Calculated properties

LAK gives ScCoCuSn (space group F-43m) a formation energy of -0.1 eV/atom.

r2SCAN gives SrPbHf₂O₆ (space group Pmma) (Pmma ordering, 33% unlike pairs) a crystallographic density Dx of 9.066 g cm⁻³, a mean nearest-neighbour (NN) spacing of 2.171 angstrom, a lattice parameter along the a axis of 5.790 angstrom, a b-axis lattice constant of 8.132 angstrom and a unit cell dimension c of 5.818 angstrom.